UNi2 in P63/mmc; DFT (r2SCAN) (remark: the magnetic order is undecided); largest atomic magnetic moment 1.54 μ_B; μ0M 0.00 T; magnitude of the spin polarisation of the Fermi-level density of states 0.00 %; energy by which FM order is favored over the best competing order -4 meV per magnetic atom [experiment: saturation moment per atom = 0.0433 μB (Laves phase, 5 K, from approach to saturation fit)]
Cr3Fe3Ga2B in P-62m; DFT (r2SCAN); shear elastic modulus 81 GPa; elastic modulus 201 GPa
Sr2MgGe2O7 in P-421m; DFT (r2SCAN); shear elastic modulus 39 GPa; elastic modulus 101 GPa
Ir2MoO7 in #14; r2SCAN+rVV10; ΔEf -1.4 eV per atom
GeSb4Te4 in #164; G0W0@HSE06 with spin-orbit coupling; signed inversion gap at the G0W0 level (negative when bands are inverted) -0.55 eV; G0W0 class margin 0.43 eV; lasting inversion energy E_inv at the G_0W_0 level -0.43 eV
Mg6Sb3P in #206; r2SCAN+rVV10; density 3.32 g/cm³; energy above the lowest-energy combination of other phases 29 meV atom⁻¹; cohesive energy of the solid 2.83 eV per atom
YCo3Si in Imma; DFT (r2SCAN); density 6.36 g/cm³; energy above the lowest-energy combination of other phases 142 meV atom⁻¹; cohesive energy of the solid 4.89 eV per atom; density of states at the Fermi level 0.63 per eV per atom
Si2CO6 in #87; r2SCAN+rVV10; theoretical direct band gap 6.37 eV